We ran r2SCAN meta-GGA on SmIrGe2 (Immm) and found that its electronic DOS at the Fermi energy is 0.31 per eV per atom.

When hexagonal Ga$_{6}$In$_{2}$Mg (#191) is calculated with r2SCAN meta-GGA, the electronic DOS at the Fermi energy is 0.46 per eV per atom.

We ran r2SCAN meta-GGA on cubic Pt$_{7}$Ru (#225) and found that its electronic DOS at the Fermi energy is 1.49 per eV per atom.

When orthorhombic SnCu$_{2}$Pd$_{3}$ (#65) is calculated with r2SCAN meta-GGA, the electronic DOS at the Fermi energy is 0.33 per eV per atom.

When tetragonal Pt$_{3}$FeCa$_{2}$Si$_{4}$ (#115) is calculated with r2SCAN meta-GGA, the electronic DOS at the Fermi energy is 0.37 per eV per atom.

We ran r2SCAN meta-GGA on hexagonal AlHf$_{4}$C$_{2}$Sb (#187) and found that its electronic DOS at the Fermi energy is 0.28 per eV per atom.

We ran r2SCAN meta-GGA on orthorhombic RhCa$_{2}$O$_{3}$ (#71) and found that its electronic DOS at the Fermi energy is 0.17 per eV per atom.

When tetragonal PdRhMnGe (#119) is calculated with r2SCAN meta-GGA, the electronic DOS at the Fermi energy is 0.37 per eV per atom.

We ran r2SCAN meta-GGA on tetragonal TaPtMgO$_{6}$ (#102) and found that its electronic DOS at the Fermi energy is 0.27 per eV per atom.

We ran r2SCAN meta-GGA on ScFeRu (Imma) and found that its electronic DOS at the Fermi energy is 0.63 per eV per atom.

We ran r2SCAN meta-GGA on orthorhombic IrRh$_{4}$Fe$_{3}$ (#51) and found that its electronic DOS at the Fermi energy is 0.73 per eV per atom.

When orthorhombic Al$_{3}$Ga$_{8}$Y$_{3}$ (#71) is calculated with r2SCAN meta-GGA, the electronic DOS at the Fermi energy is 0.25 per eV per atom.

When monoclinic Au$_{2}$Mg$_{5}$ (#15) is calculated with r2SCAN meta-GGA, the electronic DOS at the Fermi energy is 0.31 per eV per atom.

When AgSn5Te6 (C2/m) is calculated with r²SCAN+rVV10, the electronic DOS at the Fermi energy is 0.42 per eV per atom.

When CaCu2ZnAl (Imm2) is calculated with r2SCAN meta-GGA, the electronic DOS at the Fermi energy is 0.52 per eV per atom.

We ran r2SCAN meta-GGA on monoclinic Cu$_{2}$Pt$_{5}$Ni$_{2}$ (#12) and found that its electronic DOS at the Fermi energy is 1.04 per eV per atom.